BiLa2N (P4/nmm, #129) by r²SCAN+rVV10 -> formation energy -1.52 eV atom⁻¹
galena (PbS) (Fm-3m) by r²SCAN+rVV10 -> formation energy -0.67 eV atom⁻¹ [measured: formation enthalpy -100 kJ/mol (298 K)]
Ba4OSe3 (Pmmn, #59) by HSE06 -> formation energy -2.33 eV atom⁻¹
FeNbO4 (Pmma) by r²SCAN+U -> formation energy -2.39 eV atom⁻¹